Computed values

[PBEsol] CoGeO3 (C2/c), (001) surface, 7.4 Å film: largest local magnetic moment (spin contribution) = 2.479 μ_B
[r²SCAN+D3(BJ)-ATM] VAlF5 (Immm), (001) surface, 11.3 Å film: largest local magnetic moment (spin contribution) = 2.412 μ_B
[HSE06] L12 VPd₃, yttrium substitutional on palladium, 1 out of 24: largest local magnetic moment (spin contribution) = 2.035 μ_B
[r²SCAN] Mn₂HfWO₈ (Cmmm), (010) surface, t_film = 7.0 Å (remark: not the ground state): largest local magnetic moment (spin contribution) = 3.445 μ_B
[r²SCAN] SrFeO6I (P312) (remark: not the ground state): largest local magnetic moment (spin contribution) = 4.056 μ_B
[r²SCAN+D3(BJ)] VOF2 (P21/c): largest local magnetic moment (spin contribution) = 0.818 μ_B
[HSE03] rutile vanadium dioxide (P4₂/mnm), (101) surface, t_film = 9.5 Å: largest local magnetic moment (spin contribution) = 1.289 μ_B
[PBEsol+U] InMn₂GaO₆ (R3): largest local magnetic moment (spin contribution) = 4.433 μ_B